Calculated properties

r2SCAN on r2SCAN+rVV10 geometries predicts that a surface N atom (bonded to 2 H and Si, and to Hf of the adsorbate; 0.1 Å above the adsorbate-free surface's top heavy atom) beside the adsorbed product of the step Hf-N-H* + AlMe3 → Hf-N-AlMe2* + CH4 (earlier: HfCl4 binds at N-H and loses Cl as HCl, then NH3 replaces the grafted group's Cl with NH2, releasing HCl (three times)) on β-Si₃N₄ (0001) facet functionalized with NH₂ at 6.0/nm² and NH at 6.0/nm² (coverage 0.67 per nm²) (remark: the product may have lower forms) has a Q_Bader of N (ground state) of -1.58 e and a Bader charge of N with the core hole (hole charge included) of -1.43 e.
r2SCAN on r2SCAN+rVV10 geometries gives an N atom (in C6H16N, which has no bond to the surface; bonded to H and 3 C) of reacted NEt3 (turned into C6H16N (with H from the slab, with no bond to the surface)) on Ru(0001) with one fcc-bound H atom per top-layer Ru atom (coverage 0.99 per nm²) (remark: other products may be lower) a Q_Bader of N (ground state) of -1.10 e.
DFT-r2SCAN predicts that a titanium-on-boron substitution in zinc-blende BN (charge +1) has a mean QTAIM charge q(N) of 4 atoms 1.8 Å from the centre of the defect of -1.98 e, a mean QTAIM charge q(B) of 11 atoms 2.6 Å from the centre of the defect of 2.20 e and a net Bader charge of one nitrogen atom located 3.0 Å from the centre of the defect of -2.19 e.
r2SCAN on r2SCAN+rVV10 geometries predicts that an N atom (in a molecule with no bond to the surface; bonded to 2 C; accepting an H bond from O) of intact adsorbed 1,2,4-triazole on amorphous SiO₂ surface at a coverage of 4.1 OH per nm² (coverage 0.69 per nm²) (remark: one small patch, and a learned potential made the glass; the surface is metastable, as it has a lower form) has a Q_Bader of N (ground state) of -1.29 e, a Bader charge of N with the core hole (hole charge included) of -1.15 e and an adsorbate's uptake of Bader electrons in response to core ionisation (overstates the charge transfer) of 0.11.
r2SCAN on r2SCAN+rVV10 geometries predicts that an N atom (bonded to 3 Si, and to Mo of the surface) of intact adsorbed trisilylamine on bare Mo(110) surface (coverage 0.89 per nm²) (remark: partly dissociated, with a bond stretched by over 18%; at best metastable, as a reacted form is lower) has a Q_Bader of N (ground state) of -2.19 e, a Bader charge of N with the core hole (hole charge included) of -1.73 e and an adsorbate's uptake of Bader electrons in response to core ionisation (overstates the charge transfer) of 0.91.
r2SCAN (VASP) gives substitutional N on the Si site at the (111) intrinsic stacking fault in Si (Fd-3m, No. 227) (charge +1) a nitrogen Bader net charge at the nearest site to the fault plane of -2.1 e, a d_min(N–Si) at the site closest to the fault plane of 2.018 Å, an off-site shift Δr(N) at the site closest to the fault of 0.02 Å, a Bader charge on N in the bulk-like region far from the fault of -2.1 e, a minimum N–Si distance far from the fault plane of 2.024 Å and a distance of the N atom from its ideal site in the bulk-like region far from the fault of 0.00 Å.
DFT-r2SCAN predicts that interstitial N next to interstitial N in wurtzite AlN (P63mc) (charge 0) has a Bader charge on a single N atom at 2.4 Å from the defect centre, the lower of 2 distinct values there of -2.36 e, a Bader charge on a single N atom at 2.4 Å from the defect centre, the higher of 2 distinct values there of -2.15 e, a net Bader charge of one aluminum atom located 2.4 Å from the centre of the defect of 2.40 e, a net Bader charge of one nitrogen atom located 2.6 Å from the centre of the defect of -2.35 e, a mean QTAIM charge q(Al) of 2 atoms 2.8 Å from the centre of the defect of 2.41 e and a net Bader charge of one nitrogen atom located 2.9 Å from the centre of the defect of -2.39 e.
r2SCAN on r2SCAN+rVV10 geometries predicts that a surface N atom (bonded to 2 H and 2 Si; donating an H bond to Cl, donating an H bond to N; 2.1 Å below the adsorbate-free surface's top heavy atom) beside reacted HCl (split into Cl (with no bond to the surface) and H (on N)) on amorphous Si2N2O with 1.7 NH2, 3.4 OH and 3.4 NH per nm² (coverage 0.85 per nm²) (remark: one small patch, and a learned potential made the glass; the surface is metastable, as it has a lower form; other products may be lower) has a Q_Bader of N (ground state) of -1.86 e and a Bader charge of N with the core hole (hole charge included) of -1.59 e.
r2SCAN on r2SCAN+rVV10 geometries gives an N atom (bonded to 2 C and Hf) of intact adsorbed Hf(NMe2)4 on bare Rh(111) (coverage 1.01 per nm²) (remark: the hole is probably overscreened in this small cell; a charge-transfer final state, so the main line may lie higher) a Bader charge of N with the core hole (hole charge included) of -1.18 e and an adsorbate's uptake of Bader electrons in response to core ionisation (overstates the charge transfer) of 0.71.
r2SCAN (VASP) predicts that N on P's site at the coherent twin boundary on (111) in InP (F-43m) (a rotation twin, charge 0) has a nitrogen Bader net charge at the nearest site to the fault plane of -1.3 e, a d_min(N–In) at the site closest to the fault plane of 2.264 Å, an off-site shift Δr(N) at the site closest to the fault of 0.00 Å, a Bader charge on N in the bulk-like region far from the fault of -1.3 e, a minimum N–In distance far from the fault plane of 2.264 Å and a distance of the N atom from its ideal site in the bulk-like region far from the fault of 0.00 Å.
DFT-r2SCAN predicts that N trapped at a vacancy of Al in AuAl2 (Fm-3m) (N next to 4 Al, one Au atom moved from its own site to a site of Al) has a q_Bader(N) of -2.38 e and a N Bader volume of 18.1 Å^3.
DFT-r2SCAN gives an added nitrogen atom in amorphous Ta₃₆Si₁₄N₅₀ (in one cell, at the highest saddle of the easiest endless path, with nearby atoms Si 2.03, Ta 2.09, Ta 2.09, Si 2.19, Si 2.20, Ta 2.51 Å away) (remark: a learned potential made the glass) a Bader atomic charge q(N) of -1.75 e, an approximate volume change per added N atom of 5.3 Å^3 and a Δr_max over all host atoms (found for Ta) of 0.24 Å.
r2SCAN on r2SCAN+rVV10 geometries gives an N atom (bonded to 2 C and Hf, and to Hf of the surface) of intact adsorbed HfCp(NMe2)3 on hydroxylated (-111) face of monoclinic-phase HfO₂ bearing 2.3 terminal and 2.3 bridging OH groups per square nanometer (coverage 0.76 per nm²) a Q_Bader of N (ground state) of -1.24 e, a Bader charge of N with the core hole (hole charge included) of -1.18 e and an adsorbate's uptake of Bader electrons in response to core ionisation (overstates the charge transfer) of 0.16.
DFT-r2SCAN predicts that a complex of a chlorine-on-oxygen substitution and a nitrogen-on-oxygen substitution in α-Al₂O₃ (R-3c, No. 167) (charge 0, atom: N with 4 Al at 1.83 to 1.92 Å, part of the defect) has a QTAIM atomic charge of N in the ground state of -2.30 e.
r2SCAN on r2SCAN+rVV10 geometries gives an N atom (in C8H25HfN4; bonded to H, 2 C and Hf; donating 2 H bonds to O) of reacted Hf(NMe2)4 (turned into C8H25HfN4 (with H from the slab, on O)) on (0001)-oriented 4H-SiC with a single OH attached to every outermost silicon atom (coverage 1.02 per nm²) (remark: an idealized termination; other products may be lower) a Q_Bader of N (ground state) of -1.26 e, a Bader charge of N with the core hole (hole charge included) of -1.26 e and an adsorbate's uptake of Bader electrons in response to core ionisation (overstates the charge transfer) of 0.10.
r2SCAN on r2SCAN+rVV10 geometries predicts that an N atom (in C2CoNO3; bonded to O and Co, and to Ru of the surface) of reacted Co(CO)3(NO) (split into C2CoNO3 (on Al and Ru) and CO (on Ru)) on clean RuAl(110) surface (coverage 1.00 per nm²) (remark: other products may be lower) has a Q_Bader of N (ground state) of 0.01 e, a Bader charge of N with the core hole (hole charge included) of -0.41 e and an adsorbate's uptake of Bader electrons in response to core ionisation (overstates the charge transfer) of 1.04.
DFT-r2SCAN predicts that interstitial N next to interstitial N in wurtzite GaN (P63mc) (charge +2, atom: N with 2 N at 1.29 to 1.37 Å and 1 Ga at 1.93 Å, part of the defect) has a QTAIM atomic charge of N in the ground state of -0.29 e and a Bader charge difference Δq of N (defective minus pristine crystal) of 1.32 e.
r2SCAN on r2SCAN+rVV10 geometries gives a surface N atom (bonded to 5 Ti, and to Al of the adsorbate; 0.1 Å above the adsorbate-free surface's top heavy atom) beside intact adsorbed AlMe2(OiPr) on clean TiN(100) surface (coverage 0.86 per nm²) a Q_Bader of N (ground state) of -2.00 e and a Bader charge of N with the core hole (hole charge included) of -1.62 e.
DFT-r2SCAN predicts that a complex of substitutional carbon and substitutional nitrogen in Ge-I (at the measured lattice, charge -1, atom: N with 3 Ge at 1.94 Å, part of the defect) has a QTAIM atomic charge of N in the ground state of -1.39 e.
r2SCAN on r2SCAN+rVV10 geometries predicts that an N atom (bonded to 2 H and C, and to Zr of the surface; donating an H bond to O) of intact adsorbed aniline on hydroxylated m-ZrO₂(-111) at a bridging OH coverage of 4.5 nm⁻² (coverage 0.75 per nm²) (remark: a bond of the surface opens) has a Q_Bader of N (ground state) of -1.34 e, a Bader charge of N with the core hole (hole charge included) of -1.30 e and an adsorbate's uptake of Bader electrons in response to core ionisation (overstates the charge transfer) of 0.19.
r2SCAN on r2SCAN+rVV10 geometries gives an N atom (bonded to O, and to 2 Si and Ti of the surface) of intact adsorbed NO on pristine C54 TiSi₂(001) (coverage 0.64 per nm²) (remark: the thin slab distorts; the surface is metastable, as it has a lower form; at best metastable, as a reacted form is lower) a Q_Bader of N (ground state) of -1.24 e, a Bader charge of N with the core hole (hole charge included) of -1.07 e and an adsorbate's uptake of Bader electrons in response to core ionisation (overstates the charge transfer) of 0.65.
r2SCAN on r2SCAN+rVV10 geometries gives an N atom (bonded to H and 2 C, and to Ir of the surface) of intact adsorbed pyrrole on bare Ir(111) (coverage 0.98 per nm²) a Q_Bader of N (ground state) of -1.12 e, a Bader charge of N with the core hole (hole charge included) of -1.18 e and an adsorbate's uptake of Bader electrons in response to core ionisation (overstates the charge transfer) of 0.75.
r2SCAN on r2SCAN+rVV10 geometries predicts that an N atom (in C6H19N2Si, which has no bond to the surface; bonded to 2 C and Si) of reacted SiMe2(NMe2)2 (turned into C6H19N2Si (with H from the slab, with no bond to the surface)) on hydroxylated anatase TiO₂(001) slab with 4.7 terminally bound OH per nm² of surface (coverage 0.78 per nm²) (remark: the real surface's full reconstruction is left out; other products may be lower) has a Q_Bader of N (ground state) of -1.59 e, a Bader charge of N with the core hole (hole charge included) of -1.34 e and an adsorbate's uptake of Bader electrons in response to core ionisation (overstates the charge transfer) of 0.06.
r2SCAN on r2SCAN+rVV10 geometries predicts that an N atom (in C4H12N2Sn; bonded to 2 C and Sn, and to W of the surface) of reacted Sn(NMe2)4 (split into C4H12N2Sn (on W) and 2 × C2H6N (on W)) on bare W(110) surface (coverage 0.88 per nm²) (remark: other products may be lower) has a Q_Bader of N (ground state) of -1.27 e, a Bader charge of N with the core hole (hole charge included) of -1.21 e and an adsorbate's uptake of Bader electrons in response to core ionisation (overstates the charge transfer) of 0.67.